First-principles data

According to PET-OMAD-S (machine-learned potential), monoclinic BaAs₂Bi in C2/m, monoclinic has a shear modulus (VRH average) of 13.86 GPa, an isotropic Young's modulus in the Voigt–Reuss–Hill (VRH) scheme of 35.92 GPa, a Poisson's ratio (Hill) of 0.295, a longitudinal acoustic velocity (polycrystalline average) of 2.659 km/s, a shear sound speed (polycrystalline) of 1.433 km/s and a Debye characteristic temperature from elastic data of 152.4 K.

At the r2SCAN level, orthorhombic VWN in Imma, orthorhombic shows an average volume per atom of 11.2 Å3/atom.

According to HSE06, Mo3IrRuAl3 in P3m1 has a D(E) averaged from about 0.2 eV below to about 0.2 eV above EF of 0.354 states/eV per atom.

At the LDA level, orthorhombic HfMo₂NbN₄ in Pmm2, orthorhombic shows a formation energy of -1.28 eV atom⁻¹.

According to PBEsol, monoclinic wolframite-type CuWO₄ (ε_biax = +3% in the (010) plane) (remark: not the ground state) has a net magnetic moment μ of 0.16 μB per atom.

At the r2SCAN level, trigonal CsKNa₂Te₂ in P3̄m1, trigonal shows a formation energy of -1.20 eV atom⁻¹.

According to M06-SX, PtPdAgSi in P4mm has a calculated band gap of 0.00 eV.

At the optB88-vdW level, monoclinic PdPt₃S₄ in C2/m, monoclinic (remark: doubtful: it includes the strain energy of another functional's geometry) shows a formation energy of -0.19 eV atom⁻¹.